Computed values

the reaction (CH3)2NNH2* → CH3N(CH2)NH2* + H* on Ru(0001) precovered with 9.8 NH per nm², 1.02 nm² cell | rev-vdW-DF2 (remark: the layer rearranges into a higher form than its reference, and a lower one may exist) | r(C···H) of the scissile bond in the transition structure 1.46 Å | transition-state imaginary-mode wavenumber with immobile slab atoms, sign dropped 897 cm^-1 | net Bader charge of the adsorbate at the transition state -0.13 e | zero-point energy contribution to the forward activation barrier -0.15 eV
Si(100)-(2×1) passivated with one Br per dimer atom, in which 3.4 Br/nm² have been swapped for F, 1.18 nm² surface cell | r2SCAN+rVV10 (remark: from a provisional projection) | bond-averaged F-Si ICOHP for added F atoms with Si coordination number 1 -8.15 eV | ICOBI-derived mean bond order of F–Si bonds formed by added F having 1 Si in the first coordination shell 0.67
homogeneous gas-phase protolytic reaction between WCl6 and HBr producing WBrCl5 and HCl | ωB97M-V//ωB97X-D3(BJ) (remark: this method missed its lab check on activation energies) | enthalpy of activation at 298 K (singlet pathway, from separated reactants) 110.5 kJ mol⁻¹
substitutional Si on the C site near the SiO2/4H-SiC(11-20) interface, on the 4H-SiC side, 2.0 Å from interface 1, site with 4 Si nearest neighbors | HSE06 (remark: one site in one model; one charge is only metastable; includes a wider rearrangement of the stack; this method missed its lab check) | ε(-1/-2) − E_VBM, a-SiO2 5.85 eV | E_CBM(a-SiO2) − ε(-1/-2) 1.62 eV